First-principles data

When Ca₆N₂Te₃ in R3̄c, no. 167 is calculated with HSE06, the calculated minimum direct energy gap is 2.85 eV.
We ran RPA, on RPBE's structures on a (0001)-oriented Zr₄GaC₃ surface in P6₃/mmc, no. 194 and found that its adsorption energy of CO in the random phase approximation is -2.65 eV.